Computed values

Task: estimate the rev-vdW-DF2 result for SiH₄/Si-terminated TaSi₂(101̄2) with an I precoverage of 6.5 nm⁻² (supercell area of 1.53 nm²) (remark: this method missed its lab check on clean surfaces; the surface itself rearranges; an adsorbed state may be short-lived; the search may have missed a lower arrangement of the layer).
Answer: energy of adsorption (negative = exothermic) -0.22 eV

Q: What does HSE06 give for an Ag interstitial in ferroelectric lithium niobate [R3c] (remark: a lower state may be missing; a less sure level; less sure for a partly filled d or f shell; the host's gap is unsure; the guest may have taken a host atom's site; this method missed its lab check)?
A: The (0/+) defect level above the top of the valence band is 4.48 eV and the donor ionization energy (0/+) is 0.65 eV.

Q: What does r2SCAN + harmonic transition-state theory give for O interstitial migration in ditungsten carbide (W₂C) [P3̄1m] (slowest direction, parallel to [001]) (remark: not checked against measurements; most of the impurity would be trapped at vacancies, so a measured diffusivity would be lower)?
A: The log₁₀[D(100 °C)/(m² s⁻¹)] is -33.9, the log₁₀[D(400 °C)/(m² s⁻¹)] is -21.7, the log₁₀[D(800 °C)/(m² s⁻¹)] is -16.1, the effective activation energy of diffusivity, −k_B d(ln D)/d(1/T), at 400 °C is 2.02 eV and the base-10 logarithm of the Arrhenius prefactor for diffusion in m²/s at 400 °C is -6.6.

Task: estimate the r2SCAN+rVV10 result for the reaction La-O + H2S → La-SH + H-O of one molecule with one La-O bond in La₂Si₂O₇ (amorphous) (a single bond of length 2.41 Å selected for low TS energy, target La bound to 7 O, departing O bound to 1 Si plus 2 La at 97° and 121° from the bond) (remark: barely checked against measurements; a learned potential made the glass; other bonds change too; probably about 0.2 eV too low, to judge by coupled cluster on molecules; the search is unsure in glasses with a metal; the attacked bond doesn't fully break).
Answer: energy of the transition state with respect to the separated reactants (free molecule and glass) -0.47 eV

Q: What does PBEsol on r2SCAN geometries give for In at an W site in a-Ni₅₅W₄₅ (averaged over sites) (remark: not checked against measurements; a learned potential made the glass; some hops end in hardly any well; only 1 site gave a value; sites were chosen for an easy hop of the host's atom)?
A: The hopping barrier to a neighbouring vacant W site is 0.19 eV.

Task: estimate the HSE06 on r2SCAN geometries result for an extra Ir atom in amorphous SrTiO3 (charge +1, Fermi level at mid-gap, mean over cells' lowest sites) (remark: not checked against measurements; a learned potential made the glass).
Answer: solution energy referenced to the isolated Ir atom -4.57 eV

Q: What does r2SCAN+rVV10 give for the reaction O(surface) + 2 HF(g) → 2 F(surface) + H2O(g) on fluorinated monoclinic ZrO2(001), with 7.5 bridging F per nm², after replacing 3.7 O per nm² by 2 F each (1.07 nm² cell) (remark: not checked against measurements)?
A: The avg. reaction energy, zero to current coverage is -1.75 eV and the ΔE_r averaged over the coverage interval starting at 2.8 nm⁻² and ending at this coverage is -1.66 eV.

Task: estimate the r2SCAN result for the Sc–Si complex (Sc_Al–Si_Al) in wurtzite aluminum nitride (most stable geometry for each charge state) (remark: not checked against measurements).
Answer: Ω_rel for q = -1 with E_F at the valence-band maximum 8.8 Å³, relaxation volume in charge state -1 with the Fermi level at the conduction band minimum 2.1 Å³, slope of defect formation energy vs. (001) biaxial tensile strain, charge state -1, Fermi level at VBM -265 meV/%, strain sensitivity of the defect formation energy under [100] uniaxial tensile stress, signed minimum over orientations (q = -1, Fermi level at VBM) -116 meV/% and max. dE_f/dε over orientations (uniaxial stress ∥ [100], tensile ε > 0, q = -1, E_F = E_VBM) -74 meV/%